DFT results

Compound & Symmetry & Case & Functional & Electron affinity [eV] \\
\hline
SrAs$_2$O$_6$ & P6$_3$/mcm & (10$\bar{1}$1) surface plane, film thickness 7.9 Å & HSE06 & 3.17 \\
SrIn2SnO6 & R-3 & (11-20) surface, 8.3 Å film & HISS+SOC & 3.87 \\